Calculated properties

Calculations on Ga2TeSe (P-6m2, hexagonal) with PBE+D3(BJ) yield a bulk modulus B of 29 GPa.

With rigid-ion Morse (force field), we obtain for Zn4GeSiO8 (I-4, tetragonal) a bulk modulus B of 137 GPa.

With MACE-MPA-0 (machine-learned potential), we obtain for ScCu2AlO4 (P-3m1, trigonal) a bulk modulus B of 136 GPa.

Calculations on LiBiSCl2 (Cmcm) with SevenNet-l3i5+D3(BJ) (machine-learned potential) yield a bulk modulus B of 33 GPa.

Calculations on Tl2Ga2Se3Te (P3m1, trigonal) with PBE+D3(BJ) yield a bulk modulus B of 29 GPa.

Calculations on Sr2HfZrO6 (P4/mmm, tetragonal) (on the lattice of Ba2HfZrO6) with DFT-PBEsol yield a bulk modulus B of 145 GPa.

Calculations on SnSi2 (Imma, orthorhombic) with PET-MAD-S 1.6 (machine-learned potential) yield a bulk modulus B of 68 GPa.

Calculations on W2Se3Te (P-3m1) (P-3m1 order with 24% unlike pairs) with PET-OMAD-S+D3(BJ) (machine-learned potential) yield a bulk modulus B of 72 GPa.

With DFT (r2SCAN), we obtain for LiPt (Pm-3m, cubic) a bulk modulus B of 122 GPa.

With rigid-ion Morse (force field), we obtain for SnGeSi2O8 (C2/m) a bulk modulus B of 279 GPa.

With DFT-PBE, we obtain for AuCu3-type ScIn3 a bulk modulus B of 58 GPa.

Calculations on KAg2PS4 (I-42m) with MACE-MPA-0 (machine-learned potential) yield a bulk modulus B of 33 GPa.

Calculations on OsS2 (Pa-3, cubic) (on the lattice of FeS2) with DFT (r2SCAN) yield a bulk modulus B of 371 GPa.

Calculations on zinc-blende SnGe with DFT-PBEsol yield a bulk modulus B of 53 GPa.

Calculations on PdMg3 (Pm-3m, cubic) with DFT-PBEsol yield a bulk modulus B of 67 GPa.

Calculations on KNaTa2O6 (P4/mmm, tetragonal) with DFT (r2SCAN) yield a bulk modulus B of 211 GPa.